| compound | space group | case | theory | remark | ¹⁷⁷Hf isotropic hyperfine parameter a_iso [MHz] | ¹⁷⁷Hf dipolar HFC A_dip (A∥ = A_iso + 2A_dip) [MHz] |
|---|---|---|---|---|---|---|
| monoclinic HfO2 | P21/c | Ba on Hf's site next to Sn on Hf's site, charge -1, spin 1/2, about C1 symmetry, nucleus: Hf with 7 O at 1.98 to 2.34 Å, 2.23 Å from the atom with the most spin | PBEsol on HSE06 geometries | the isotropic part lacks core polarization | -15.6 | -0.43 |